DFT results

Within optB86b-vdW, a SnSSe (S-Sn-Se from the bottom) on SnSe2 bilayer in AbC BcA stacking (stacking listed bottom to top, anions in uppercase, layers strained to a common in-plane lattice constant) (remark: not checked against measurements; sensitive to the choice of valence shells) is found to have an energy relative to AbC AbC stacking of 31.15 meV per unit cell and an interlayer spacing between the facing atomic planes of 3.073 Å. a HfSSe (S-Hf-Se from the bottom) on SnS2 bilayer in AbC BcA stacking (stacking listed bottom to top, anions in uppercase, layers strained to a common in-plane lattice constant) was studied in optB86b-vdW (remark: not checked against measurements; sensitive to the choice of valence shells), where its energy relative to AbC AbC stacking equals 16.89 meV per unit cell and its interlayer spacing between the facing atomic planes equals 3.058 Å. a parallel bilayer of MgI2 in AbC CaB stacking (stacking order: bottom → top, anions: uppercase) was studied in DFT-LDA (remark: not checked against measurements), where its energy relative to AbC AbC stacking equals 57.45 meV per unit cell and its interlayer spacing between the facing atomic planes equals 4.108 Å. Within rev-vdW-DF2, a bilayer of BiTeBr (Br-Bi-Te from the bottom) on BiTeBr (Te-Bi-Br from the bottom) in AbC CaB stacking (stacking order: bottom → top, anions: uppercase) (remark: not checked against measurements; sensitive to the choice of valence shells) is found to have an energy relative to AbC AbC stacking of 78.74 meV per unit cell and an interlayer spacing between the facing atomic planes of 3.721 Å. a parallel bilayer of MgCl2 with its upper layer shifted 5/6 of the cell's long diagonal from AbC CaB stacking (sites lettered from the bottom, anions upper-case, AbC AbC at 1/3) was studied in r2SCAN+rVV10 (remark: not checked against measurements), where its energy relative to AbC AbC stacking equals 28.72 meV per unit cell and its interlayer spacing between the facing atomic planes equals 3.456 Å. Within r2SCAN+rVV10, a parallel bilayer of CdI2-type ZnCl2 on PtS2 with its upper layer shifted 5/12 of the cell's long diagonal from AbC CaB stacking (sites lettered from the bottom, anions upper-case, strained to a shared lattice, AbC AbC at 1/3) (remark: not checked against measurements) is found to have an energy relative to AbC AbC stacking of 6.96 meV per unit cell, an interlayer spacing between the facing atomic planes of 3.156 Å and an electrostatic potential step (vacuum above minus below) of 163.1 mV. ZnBr2 (CdI2 type) on HfSe2 as a parallel bilayer in the laterally shifted AbC BcA stacking (stacking listed bottom to top, anions in uppercase, layers strained to a common in-plane lattice constant) was studied in r2SCAN+rVV10 (remark: not checked against measurements), where its energy relative to AbC AbC stacking equals 8.23 meV per unit cell, its interlayer spacing between the facing atomic planes equals 3.284 Å, its electrostatic potential step (vacuum above minus below) equals 49.1 mV, its interlayer breathing mode of rigid layers equals 27.1 cm-1 and its electron transfer from the lower layer to the upper equals -1.22 ×10¹² cm⁻².